rev-vdW-DF2 predicts that NiCp(NO) adsorbed on Ni/Si-terminated NiSi(111) precovered with 5.2 CH3 per nm² (1.16 nm² cell) (remark: the layer rearranges into a higher form than its reference, and a lower one may exist; an adsorbed state may be short-lived) has a q_Bader(ads) of -2.01 e, a change in work function due to adsorption of -0.07 eV and a wavenumber of the stiffest harmonic adsorbate mode of 3183 cm^-1.

rev-vdW-DF2 gives SiH3Cl adsorbed on the CH3-precovered Si-terminated NbSi2(10-12) surface (7.8 CH3/nm²) (supercell area of 1.53 nm²) (remark: the surface itself rearranges; the layer rearranges into a higher form than its reference, and a lower one may exist; may include a further rebuilding of the surface) a q_Bader(ads) of -0.66 e, a change in work function due to adsorption of 0.29 eV and a wavenumber of the stiffest harmonic adsorbate mode of 2153 cm^-1.

r2SCAN+rVV10 gives SiH3(NiPr2) on C-type (bixbyite) In2O3(111) after fluorination to 3.4 bridging F per square nanometre (molecular adsorption, coverage 0.56 nm⁻²) (remark: at best metastable, as a reacted form is lower in r2SCAN+rVV10; a bond of the surface opens) a total Bader charge summed over the adsorbate atoms, net of nuclear charge of 0.22 e and a VL shift upon adsorption of -0.44 eV.

rev-vdW-DF2 predicts that Zr(CH3)2Cp adsorbed on Al-terminated D023-ZrAl3(110) has a q_Bader(ads) of -0.54 e, a ΔΦ_ads at an area of 1.47 nm² per adsorbate of -0.52 eV and a wavenumber of the stiffest harmonic adsorbate mode of 3157 cm^-1.

rev-vdW-DF2 gives SiH4 adsorbed on the CH3-precovered Si-terminated TaSi2(10-12) surface (7.9 CH3/nm²) (supercell area of 1.53 nm²) (remark: the surface itself rearranges; the layer rearranges into a higher form than its reference, and a lower one may exist; it may split as it lands; the layer has a lower arrangement that the search missed) a q_Bader(ads) of -0.73 e, a change in work function due to adsorption of -0.17 eV and a wavenumber of the stiffest harmonic adsorbate mode of 2163 cm^-1.

rev-vdW-DF2 predicts that atomic F adsorbed on Ru/Si-terminated CsCl-type RuSi(110) precovered with 12.3 F per nm² (supercell area of 0.97 nm²) (remark: the surface itself rearranges; the layer rearranges into a lower form than its reference; the layer has a lower arrangement that the search missed; may include a further rebuilding of the surface) has a q_Bader(ads) of -0.82 e, a change in work function due to adsorption of 0.15 eV and a wavenumber of the stiffest harmonic adsorbate mode of 545 cm^-1.

rev-vdW-DF2 predicts that NH2 adsorbed on Rh(111) already carrying 11.9 F adatoms per square nanometre (supercell area of 1.01 nm²) (remark: the layer rearranges into a higher form than its reference, and a lower one may exist) has a q_Bader(ads) of 0.07 e, a change in work function due to adsorption of -0.57 eV and a wavenumber of the stiffest harmonic adsorbate mode of 3161 cm^-1.

r2SCAN+rVV10 gives CH4 on the (001) face of fluorinated monoclinic ZrO2 with 7.5 bridging F/nm² (molecular adsorption, coverage 0.93 nm⁻²) a total Bader charge summed over the adsorbate atoms, net of nuclear charge of 0.02 e and a VL shift upon adsorption of -0.25 eV.

rev-vdW-DF2 gives atomic B adsorbed on Mo(321) precovered with 16.2 B per nm² (1.11 nm² cell) (remark: the search may have missed a lower arrangement of the layer) a q_Bader(ads) of -0.14 e, a change in work function due to adsorption of 0.06 eV and a wavenumber of the stiffest harmonic adsorbate mode of 891 cm^-1.

rev-vdW-DF2 gives oxygen adatom on oxygen-precovered iridium (211) (9.1 × 10¹⁴ preadsorbed atoms/cm²) (supercell area of 1.09 nm²) (remark: the layer rearranges into a higher form than its reference, and a lower one may exist; the layer has a lower arrangement that the search missed; the search may have missed a lower arrangement of the layer) a q_Bader(ads) of -0.67 e, a change in work function due to adsorption of 0.03 eV and a wavenumber of the stiffest harmonic adsorbate mode of 613 cm^-1.

rev-vdW-DF2 gives Mo(HBr)NBr3 adsorbed on Mo/N-terminated β-Mo2N(001) (remark: some starts fell apart, so it may be short-lived) a q_Bader(ads) of -1.27 e, a ΔΦ_ads at an area of 1.08 nm² per adsorbate of -0.17 eV and a wavenumber of the stiffest harmonic adsorbate mode of 2427 cm^-1.

rev-vdW-DF2 gives SiH2N(CH3)2 adsorbed on Si-terminated C54-TiSi2(111) precovered with 8.8 Si per nm² (1.36 nm² cell) a q_Bader(ads) of 0.31 e, a change in work function due to adsorption of -0.49 eV and a wavenumber of the stiffest harmonic adsorbate mode of 3011 cm^-1.

rev-vdW-DF2 gives Al(CH3)2 adsorbed on Al-terminated RuAl(100) precovered with 1.9 chd per nm² (1.61 nm² cell, chd: 1,3-cyclohexadiene) (remark: the program warned about an electronic state) a q_Bader(ads) of 0.46 e, a change in work function due to adsorption of -0.07 eV and a wavenumber of the stiffest harmonic adsorbate mode of 2989 cm^-1.

rev-vdW-DF2 gives CH3CH2CHC adsorbed on Al/Cu-terminated θ-CuAl2(101) a q_Bader(ads) of -1.41 e, a ΔΦ_ads at an area of 1.41 nm² per adsorbate of -0.29 eV and a wavenumber of the stiffest harmonic adsorbate mode of 3013 cm^-1.

rev-vdW-DF2 gives SiH4* on Mo3Si(110) (Si-terminated) with 6.7 I per nm² pre-adsorbed (supercell area of 1.35 nm²) (remark: an adsorbed state may be short-lived) a q_Bader(ads) of -0.01 e, a change in work function due to adsorption of 0.00 eV and a wavenumber of the stiffest harmonic adsorbate mode of 2181 cm^-1.

r2SCAN+rVV10 gives EtOH adsorbed on α-cristobalite SiO2(101) with 4.9 OCH3 per nm² (molecular adsorption, coverage 0.61 nm⁻²) (remark: distant slab atoms move, so it may depend on the cell's size) a total Bader charge summed over the adsorbate atoms, net of nuclear charge of 0.00 e and a VL shift upon adsorption of 0.28 eV.

r2SCAN+rVV10 gives SiMe4 adsorbed on fluorinated rutile TiO2(110), with 5.2 terminal F and 5.2 bridging F per nm² (molecular adsorption, coverage 0.87 nm⁻²) (remark: the surface is metastable, as it has a lower form) a total Bader charge summed over the adsorbate atoms, net of nuclear charge of 0.04 e and a VL shift upon adsorption of -0.09 eV.

rev-vdW-DF2 gives H2(ads) on PF3-precovered Ru(0001) with a PF3 areal density of 2.9 × 10^14 cm⁻² (supercell area of 1.02 nm²) a q_Bader(ads) of -0.03 e, a change in work function due to adsorption of -0.12 eV and a wavenumber of the stiffest harmonic adsorbate mode of 2338 cm^-1.

r2SCAN+rVV10 gives the HNMe2 + clean IrO2(110) adsorption system (molecular adsorption, coverage 0.83 nm⁻²) (remark: the thin slab distorts) a total Bader charge summed over the adsorbate atoms, net of nuclear charge of 0.31 e and an adsorbate-induced work function change of -0.98 eV.

rev-vdW-DF2 gives adsorbed atomic O on Si-terminated CoSi2(111) precovered with 9.9 × 10¹⁴ N atoms/cm² (supercell area of 1.12 nm²) (remark: the surface itself rearranges; an adsorbed state may be short-lived; may include a further rebuilding of the surface) a q_Bader(ads) of -1.57 e, a change in work function due to adsorption of 0.08 eV and a wavenumber of the stiffest harmonic adsorbate mode of 684 cm^-1.

rev-vdW-DF2 predicts that MoCp2 adsorbed on Si-terminated Mo5Si3(110) has a q_Bader(ads) of -0.10 e, a ΔΦ_ads at an area of 1.68 nm² per adsorbate of -1.09 eV and a wavenumber of the stiffest harmonic adsorbate mode of 3148 cm^-1.

rev-vdW-DF2 predicts that SiH3SiHSiH3 on the Si-terminated tetragonal WSi2(112) surface at an initial O coverage of 12.9 atoms/nm² (supercell area of 1.24 nm²) (remark: the surface itself rearranges; may include a further rebuilding of the surface) has a q_Bader(ads) of 0.01 e, a change in work function due to adsorption of -0.36 eV and a wavenumber of the stiffest harmonic adsorbate mode of 2182 cm^-1.

r2SCAN+rVV10 predicts that XeF2 adsorbed on bare Pd(111) (coverage 0.95 per nm², intact) (remark: at best metastable, as a reacted form is lower in r2SCAN+rVV10) has a total Bader charge summed over the adsorbate atoms, net of nuclear charge of -0.27 e and an adsorbate-induced work function change of 0.58 eV.

r2SCAN+rVV10 gives Si(OEt)4 adsorbed on fluorinated bixbyite Y2O3(111), with 3.1 bridging F per nm² (coverage 0.52 per nm², intact) a total Bader charge summed over the adsorbate atoms, net of nuclear charge of -0.02 e and a VL shift upon adsorption of -0.31 eV.